Simulation summary

In₆TeS₂Se₃ (space group Cm, monoclinic), neutral indium-site vacancy (site 2 of 6), calculated in a cell of 36 atoms by r2SCAN+D3(BJ) → average nearest-neighbor outward relaxation at the defect site -0.364 Å, largest atomic shift in the host crystal 1.365 Å
LiOH (space group P4/nmm), neutral Li interstitial, 48-atom cell by HSE06+D3(BJ) → calculated largest Eg near the Fermi energy 5.918 eV, calculated E_gap (HOMO-LUMO) 0.000 eV
TaMo₃Se₆Te₂ (space group P1, triclinic), neutral selenium-site vacancy (site 5 of 6), supercell size: 24 atoms, reference: pure elements by SevenNet-l3i5 (machine-learned potential) (remark: doubtful: it includes the strain energy of another functional's geometry) → formation enthalpy 2.59 eV
SnHgS₂ (space group P3̄m1, trigonal), germanium on the tin site, substituted fraction x = 1/9 by BLYP (remark: doubtful: it includes the strain energy of another functional's geometry) → substitutional energy 0.82 eV
Sr₂VNbO₆ (space group C2/m, monoclinic), lutetium on the strontium site, substituted fraction x = 1/6 by DFT-HSE06 → near-Fermi-level density of states (DOS, window half-width ≈ 0.4 eV) 0.040 states/eV per atom, spin polarisation of the electronic states near the Fermi level 82.48 %, M_tot per cell 7 μB, largest local spin magnetic moment μ_spin 1.917 μB
AgCu₈ (space group R3̄, rhombohedral) by PET-OMAD-S (machine-learned potential) → average volume per atom 12.0 Å3/atom
Sn6SSe5 (space group C2/m), (010) surface, 12.6 Å film by HISS → calculated E_gap 1.22 eV
Ca₂Zn₇In (space group P4̄m2, tetragonal) by r2SCAN+SOC (remark: doubtful: it includes the strain energy of another functional's geometry) → formation energy per atom -0.26 eV/atom
Co₃Ni (space group Pmmn, orthorhombic), (100) facet, d_slab = 6.0 Å by DFT-HSE06 → calculated E_gap 0.00 eV
CaS2O6, Na substituting for Ca in a sheet, 1 in 4 by SevenNet-0 (machine-learned potential) → substitutional energy 3.70 eV
ZrTiPd (space group P4/mmm, tetragonal) by DFT (LDA) → near-Fermi-level density of states (DOS, window half-width ≈ 0.2 eV) 0.773 states/eV per atom
AsS₂ (space group P2₁, monoclinic), cobalt on the sulfur site (site 3 of 8), substituted fraction x = 1/16 by DD-PBE0 → calculated largest Eg near the Fermi energy 1.479 eV, calculated E_gap (HOMO-LUMO) 1.479 eV, M_tot per cell 1 μB, largest local spin magnetic moment μ_spin 1.335 μB
Fe₂Pt₃Ni₃ (space group F222, orthorhombic), neutral platinum-site vacancy (next to 4 Fe, 6 Ni and 2 Pt), supercell size: 32 atoms, reference: pure elements by WC (remark: doubtful: it includes the strain energy of another functional's geometry) → formation enthalpy 2.68 eV
Mg8Pt4Pd2ZnIn (space group P2/m) by DFT-r2SCAN → near-Fermi-level density of states (DOS, window half-width ≈ 0.4 eV) 0.299 states/eV per atom, formation energy referenced to the R3̄m phases of Mg₄Pt₂PdIn and Mg₄Pt₂PdZn 1.828 meV atom⁻¹
MgZrNi2 (space group P4/mmm) by DFT-r2SCAN → near-Fermi-level density of states (DOS, window half-width ≈ 0.4 eV) 0.723 states/eV per atom
Sr₂LaYO₈ (space group Cm, monoclinic) by DFT-HSE06 → formation energy per atom -2.27 eV/atom